First-principles data

| Formula | Symmetry | System | Theory | Remark | Result |
|---|---|---|---|---|---|
| c-Si | - | pair made of substitutional Ge and C in an interstitial position, charge -1, spin 1/2, about Cs symmetry, nucleus: C with 3 Si at 1.76 to 1.80 Å, part of the defect, 1.76 Å from the atom with the most spin | HSE06 hybrid DFT | rough, as it's sensitive to the k-mesh | smallest-magnitude principal value of the ¹³C hyperfine tensor 2.72 MHz; intermediate-magnitude principal value of the ¹³C hyperfine tensor 3.54 MHz; largest-magnitude principal value of the ¹³C hyperfine tensor 9.02 MHz; core-polarization contribution to the ¹³C isotropic hyperfine coupling constant -0.94 MHz |
| reaction cyclo[CH2CH2CH2CHCHCH]* → chd* + H* on Al-terminated Al3Ti(110) | - | chd: 1,3-cyclohexadiene | optB88-vdW//rev-vdW-DF2 | the same calculation in rev-vdW-DF2 missed its lab check | activation barrier relative to the adsorbed reactant 1.27 eV |
| amorphous In-Ga-Zn oxide (In:Ga:Zn = 1:1:2) | - | O atom (bonded to 1 In and 3 Zn at 1.88 to 2.14 Å), defect-free, quenched sample 6 | r2SCAN meta-GGA | such values missed their lab check; a learned potential made the glass | ¹⁷O NMR quadrupolar coupling parameter C_Q -1.23 MHz; η_Q 0.55 |
| MoSi2 | I4/mmm, no. 139 | random substitution of molybdenum by silicon, 17% of Mo sites, equivalent to 5.8 per 100 total lattice sites | LDA on PBEsol geometries | - | density of states at the Fermi level 0.25 states/(eV atom) |
| amorphous HfO2 surface with OH at an areal density of 6.7 nm⁻² | - | C atom (bonded to 2 H, N and C; one of 3 alike) of intact adsorbed NEt3, coverage 0.84 × 10¹⁴ cm⁻² | PBEsol ΔSCF on r2SCAN+rVV10 geometries | not checked against measurements; one small patch, and a learned potential made the glass | core-level C 1s binding-energy shift (relative to C bonded to 2 H, N and C in gaseous NEt3) -1.10 eV |
| Mo(CO)6-treated amorphous SiO2 (4.1 OH/nm², Mo(CO)5 adsorbed, CO released) | - | reaction Mo(CO)5* + H2 → Mo(CO)4(H2)* + CO, surface cell area 1.45 nm² | r2SCAN+rVV10 | not checked against measurements; one patch of a glass that a learned potential made; the slab has a lower form | ΔE_rxn (separated reactants → adsorbed products) 0.83 eV; reaction energy between isolated reactants and isolated products 0.98 eV; desorption energy E_des of the gas-phase product 0.15 eV |
| AlHCl_ads → AlCl_ads + H_ads on aluminum-terminated theta-phase CuAl2(001) | - | - | harmonic transition-state theory on optB88-vdW//rev-vdW-DF2 | the same calculation in rev-vdW-DF2 missed its lab check on barriers | log10(k_f/s⁻¹) at 200 °C 6.4; log10(k_f/s⁻¹) at 300 °C 7.6; log10(k_f/s⁻¹) at 400 °C 8.4; 300 °C reverse rate constant per site at unit coverages, log10(k/s⁻¹) 10.5 |
| low-density amorphous InGaZnO4 (4.75 g/cm³) | - | O atom (neighbours Ga at 1.81 Å (which has 3 O), Ga at 1.89 Å (4 O), In at 2.20 Å (5 O); 3.29 Å from the defect) at an O vacancy (charge +1; the missing O was bonded to 2 In and 1 Ga; nearest metals In at 1.8 Å, Ga at 2.0 Å, Zn at 3.0 Å, In at 3.1 Å and Ga at 3.4 Å) | HSE06 on r2SCAN geometries | a learned potential made the glass; this form is never the stable one in HSE06 | s contribution to the local spin moment in the PAW sphere 0.003 electrons; p spin population ρ_p inside the atom's PAW sphere 0.059 electrons |
| gas-phase dissociative ionization e⁻ + Ti(OMe)2 → Ti(OMe) + OCH3⁺ (rearranged) + 2 e⁻ | - | - | PBE0-D3(BJ)//ωB97X-D3(BJ) | not checked against measurements; a ground state's spin is unsure | thermodynamic energy threshold E_thr at 0 K 12.13 eV |
| Si dangling bond (backed by two N and one O) with added H near the interface of SiO2 on Si3N4 | - | depth in a-Si3N4 = 0.7 Å, relative to interface 2 | r2SCAN meta-GGA | one site in one model; its depth differs with its charge; a lower structure may be missing; not checked against measurements | binding energy with respect to atomic H (positive = exothermic binding) at E_F = E_V of amorphous Si3N4 2.81 eV |
| gas-phase dissociative ionization e⁻ + (SiH2O)3 → H5O3Si3⁺ (SMILES O1[SiH]O[SiH2]O[SiH2]1) + H + 2 e⁻ | - | parent molecule: cyclotrisiloxane | r2SCAN-D4//ωB97X-D3(BJ) | not checked against measurements | thermodynamic energy threshold E_thr at 0 K 10.71 eV |
| amorphous oxide of indium and gallium, metal atomic ratio 2:1 | - | - | r2SCAN meta-GGA | a learned potential made the glass | fraction of In atoms with coordination number 4 3 %; fraction of In atoms with coordination number 5 33 %; fraction of In atoms with coordination number 6 60 %; fraction of In atoms with coordination number 7 5 % |
| pristine molybdenum (110) surface | - | one impact of a neutral 35 eV Ar atom, target at 0 K, bombarded at normal incidence, line of incidence 0.87 Å from Mo in the surface plane and 0.84 Å from Mo 2.1 Å beneath it, depth zero at the highest host atom, negative on the vacuum side | r2SCAN molecular dynamics | one trajectory, not a mean | potential energy gained by the system at time 29.3 fs 14.16 eV; potential energy gained by the system at time 38.1 fs 12.85 eV; potential energy gained by the system at time 59.6 fs 9.78 eV; potential energy gained by the system at time 69 fs 11.80 eV; potential energy gained by the system at time 78.2 fs 14.48 eV; potential energy gained by the system at time 96.6 fs 14.08 eV |
| 4H-CSi | - | pair made of a B-for-C substitution and a B-for-C substitution, 4H polytype, charge -1, spin 1/2, on the quasi-cubic site of C and the quasi-cubic site of C, about Cs symmetry, nucleus: Si with 3 C at 1.88 to 1.91 Å and 1 B at 1.96 Å, 1.96 Å from the atom with the most spin, mean of 2 alike | PBEsol on HSE06 geometries | - | Voronoi spin population of the atom 0.058 electrons |
| amorphous mixed oxide of indium, gallium and zinc in the atomic proportions 1:3:2 | - | O vacancy (charge +1; the missing O was bonded to 1 In, 1 Ga and 1 Zn; nearest metals Ga at 1.7 Å, Zn at 2.0 Å, In at 2.5 Å, Ga at 3.1 Å and In at 3.4 Å) | r2SCAN meta-GGA | not checked against measurements; a learned potential made the glass; this form is never the stable one in HSE06 | rms width of the whole ESR spectrum from In, Ga and H hyperfine coupling 61.3 mT; rms width of the whole ESR spectrum from In, Ga and H hyperfine coupling with the dominant nucleus omitted 6.0 mT; effective fraction of the ~170-atom cell over which the spin is delocalised (participation ratio) 0.042 |
| the gas-phase dissociation SiF(OH)2⁻ → SiF(OH)⁻ + OH | - | - | ωB97M-V//ωB97X-D3(BJ) | not checked against measurements | ΔE_diss(0 K) 5.12 eV |